## Y-Ag-Ni compound YAgNi in Imma, orthorhombic
LDA results
atomic volume: 16.9 Å³ per atom

## Sr2AlGeP in P21/m
r²SCAN results
remark: doubtful: the gap is so narrow that the bands may be inverted
m$_{h}$* (harmonic average over directions): 0.246 m_0